{"compound": "tetragonal Mg-Hf-Al compound Mg2HfAl5", "space_group": "#139", "method": "r2SCAN", "unscreened intraband plasma energy [eV]": 5.00, "minimum Drude plasma frequency over polarization directions [eV]": 4.87, "energy of the lowest-lying plasmon [eV]": 15.34, "plasmonic quality factor −ε_1/ε_2 at 633 nm": 0.17, "total solar absorptance of an opaque surface [%]": 34, "visible light transmission (VLT) through a 10 nm film [%]": 12}
{"compound": "Ca4ScAg5", "space_group": "P4/mmm", "method": "r2SCAN", "unscreened intraband plasma energy [eV]": 5.28, "minimum Drude plasma frequency over polarization directions [eV]": 4.64, "energy of the lowest-lying plasmon [eV]": 10.41, "plasmonic quality factor −ε_1/ε_2 at 633 nm": 1.0, "total solar absorptance of an opaque surface [%]": 31, "visible light transmission (VLT) through a 10 nm film [%]": 51}
{"compound": "tetragonal lanthanum hafnium germanide (LaHfGe)", "space_group": "#139", "method": "r2SCAN", "unscreened intraband plasma energy [eV]": 2.90, "minimum Drude plasma frequency over polarization directions [eV]": 1.74, "energy of the lowest-lying plasmon [eV]": 14.21, "total solar absorptance of an opaque surface [%]": 52, "visible light transmission (VLT) through a 10 nm film [%]": 29, "spectral extent of optical hyperbolicity [eV]": 0.00}
{"compound": "tetragonal Ru-Pd-Al compound Ru4PdAl5", "space_group": "#123", "method": "r2SCAN", "unscreened intraband plasma energy [eV]": 5.95, "minimum Drude plasma frequency over polarization directions [eV]": 4.46, "energy of the lowest-lying plasmon [eV]": 22.66, "plasmonic quality factor −ε_1/ε_2 at 633 nm": 0.24, "total solar absorptance of an opaque surface [%]": 38, "visible light transmission (VLT) through a 10 nm film [%]": 48}
{"compound": "Cs3Tl2Br7", "space_group": "I4/mmm", "method": "r²SCAN+rVV10", "unscreened intraband plasma energy [eV]": 2.27, "minimum Drude plasma frequency over polarization directions [eV]": 0.07, "energy of the lowest-lying plasmon [eV]": 1.38, "interband transition threshold [eV]": 2.06, "energy width of the transparent range above the plasmon [eV]": 0.69, "total solar absorptance of an opaque surface [%]": 74}
{"compound": "La3Pd3In2Sn", "space_group": "Amm2", "method": "r2SCAN", "unscreened intraband plasma energy [eV]": 3.07, "minimum Drude plasma frequency over polarization directions [eV]": 2.60, "energy of the lowest-lying plasmon [eV]": 12.04, "total solar absorptance of an opaque surface [%]": 45, "visible light transmission (VLT) through a 10 nm film [%]": 25, "spectral extent of optical hyperbolicity [eV]": 0.00}
{"compound": "rhombohedral bismuth indium sulfide (Bi3In3S8)", "space_group": "#166", "method": "r²SCAN+rVV10", "unscreened intraband plasma energy [eV]": 2.91, "minimum Drude plasma frequency over polarization directions [eV]": 2.35, "energy of the lowest-lying plasmon [eV]": 1.03, "energy width of the transparent range above the plasmon [eV]": 0.00, "total solar absorptance of an opaque surface [%]": 70, "visible light transmission (VLT) through a 10 nm film [%]": 60}
{"compound": "tetragonal magnesium cobalt phosphide (MgCo4P2)", "space_group": "#136", "method": "r2SCAN", "unscreened intraband plasma energy [eV]": 2.63, "minimum Drude plasma frequency over polarization directions [eV]": 2.25, "energy of the lowest-lying plasmon [eV]": 20.35, "plasmonic quality factor −ε_1/ε_2 at 633 nm": 0.27, "total solar absorptance of an opaque surface [%]": 40, "visible light transmission (VLT) through a 10 nm film [%]": 23}
{"compound": "Y2Pt4AlSi3", "space_group": "P-4m2", "method": "r2SCAN", "unscreened intraband plasma energy [eV]": 4.79, "minimum Drude plasma frequency over polarization directions [eV]": 3.58, "energy of the lowest-lying plasmon [eV]": 18.07, "plasmonic quality factor −ε_1/ε_2 at 633 nm": 0.43, "total solar absorptance of an opaque surface [%]": 42, "visible light transmission (VLT) through a 10 nm film [%]": 44}
{"compound": "cubic V-Mn-Pt-Ga compound VMnPtGa", "space_group": "#216", "method": "r2SCAN", "unscreened intraband plasma energy [eV]": 4.61, "energy of the lowest-lying plasmon [eV]": 1.06, "energy width of the transparent range above the plasmon [eV]": 0.00, "total solar absorptance of an opaque surface [%]": 51, "visible light transmission (VLT) through a 10 nm film [%]": 21, "average imaginary part of the interband relative permittivity (800–2500 nm)": 6.5}
{"compound": "hexagonal nickel tin germanide (Ni2SnGe)", "space_group": "#187", "method": "r2SCAN", "unscreened intraband plasma energy [eV]": 7.01, "minimum Drude plasma frequency over polarization directions [eV]": 4.93, "energy of the lowest-lying plasmon [eV]": 16.17, "plasmonic quality factor −ε_1/ε_2 at 633 nm": 0.03, "total solar absorptance of an opaque surface [%]": 36, "visible light transmission (VLT) through a 10 nm film [%]": 26}
{"compound": "rhombohedral La-Pd-Ag compound La3Pd7Ag2", "space_group": "#166", "method": "r2SCAN", "unscreened intraband plasma energy [eV]": 2.86, "minimum Drude plasma frequency over polarization directions [eV]": 2.40, "energy of the lowest-lying plasmon [eV]": 9.00, "plasmonic quality factor −ε_1/ε_2 at 633 nm": 0.07, "total solar absorptance of an opaque surface [%]": 42, "visible light transmission (VLT) through a 10 nm film [%]": 24}
{"compound": "YNi2Rh3", "space_group": "P6/mmm", "method": "r2SCAN", "unscreened intraband plasma energy [eV]": 5.03, "minimum Drude plasma frequency over polarization directions [eV]": 4.71, "energy of the lowest-lying plasmon [eV]": 9.55, "plasmonic quality factor −ε_1/ε_2 at 633 nm": 0.50, "total solar absorptance of an opaque surface [%]": 29, "visible light transmission (VLT) through a 10 nm film [%]": 17}
{"compound": "Y2CuAu", "space_group": "P21/m", "method": "r2SCAN", "unscreened intraband plasma energy [eV]": 3.42, "minimum Drude plasma frequency over polarization directions [eV]": 3.05, "energy of the lowest-lying plasmon [eV]": 12.12, "plasmonic quality factor −ε_1/ε_2 at 633 nm": 0.76, "total solar absorptance of an opaque surface [%]": 37, "visible light transmission (VLT) through a 10 nm film [%]": 41}
{"compound": "monoclinic calcium lanthanum yttrium selenide (CaLa2YSe4)", "space_group": "#10", "method": "r²SCAN+rVV10", "unscreened intraband plasma energy [eV]": 4.20, "minimum Drude plasma frequency over polarization directions [eV]": 3.99, "energy of the lowest-lying plasmon [eV]": 11.28, "plasmonic quality factor −ε_1/ε_2 at 633 nm": 0.04, "total solar absorptance of an opaque surface [%]": 48, "visible light transmission (VLT) through a 10 nm film [%]": 74}
{"compound": "TiV2B2", "space_group": "P4/mbm", "method": "r2SCAN", "unscreened intraband plasma energy [eV]": 4.59, "minimum Drude plasma frequency over polarization directions [eV]": 4.13, "energy of the lowest-lying plasmon [eV]": 12.35, "total solar absorptance of an opaque surface [%]": 44, "visible light transmission (VLT) through a 10 nm film [%]": 20, "spectral extent of optical hyperbolicity [eV]": 0.00}